DFT results

a near-interface Si vacancy, HfO₂/SiO₂ on (001) Si₀.₇₅Ge₀.₂₅ strained to the Si lattice (d = 4.5 Å from interface 4 on the Si₀.₇₅Ge₀.₂₅ side, lower Si₀.₇₅Ge₀.₂₅ (001) face contacting SiO₂, 1×Ge + 3×Si coordination) was studied in HISS (remark: one site in one model; includes a wider rearrangement of the stack; not converged with the cell's size; the same calculation in HSE06 missed its lab check), where its transition level above valence band of Si0.75Ge0.25 (+1/0) equals 0.20 eV, its transition level above valence band of Si0.75Ge0.25 (0/-1) equals 0.53 eV and its transition level above valence band of Si0.75Ge0.25 (-1/-2) equals 1.06 eV.
a Si vacancy near the interface of SiO2 on Si0.75Ge0.25(001) strained to Si (3.5 Å into the Si0.75Ge0.25 from interface 1) was studied in HSE06 (remark: one site in one model; one charge is only metastable; a nearby site is lower; a lower state of another sort isn't counted; includes a wider rearrangement of the stack; this method missed its lab check), where its transition level above valence band of Si0.75Ge0.25 (+1/0) equals -0.38 eV.
Within r2SCAN, B on Si's site with added H near the interface of pseudomorphic Si0.75Ge0.25 on Si(001) (7.6 angstroms inside the Si₀.₇₅Ge₀.₂₅ from interface 1) (remark: one site in one model; a metastable level in HSE06; the passivant doesn't stay bonded at the defect; the same calculation in HSE06 missed its lab check) is found to have a transition level above valence band of Si0.75Ge0.25 (-1/-2) of 0.21 eV.